Simulation summary

## TcGaSi (I4/mmm, #139), pair: Ga Si
PET-MAD scaled to r2SCAN, in a cluster expansion on structures that the potential relaxed and DFT didn't results
remark: or higher, for two elements that lie mostly apart
temperature at which the structure becomes fully disordered in a machine-learning potential's cluster expansion, rescaled to DFT: 4000 K